At the r²SCAN+rVV10//rev-vdW-DF2 level, CH2NH* → CHNH* + H*, Al/Cu-terminated η2-CuAl(001), axes b < c < a (remark: not checked against measurements) shows a reaction energy relative to isolated adsorbed species, without coadsorbate interactions of 0.47 eV.
According to rev-vdW-DF2, the band of the Hf-O stretch of OH bonded to Hf and In (mixed with the symmetric In-C stretch of CH3 bonded to In; In-O stretch of OH bonded to Hf and In; one mode per cell) at the reacting site after the step O-H* + InMe3 → O-InMe2* + CH4 on hydroxylated m-HfO2(-111) with 2.3 terminal and 2.3 bridging OH groups per nm² (supercell cross-section 1.3 nm²) (remark: not checked against measurements; the product may have lower forms; less sure, as it couples to atoms that were held) has an IIR per cell (E ⊥ surface) of 6.8 km/mol.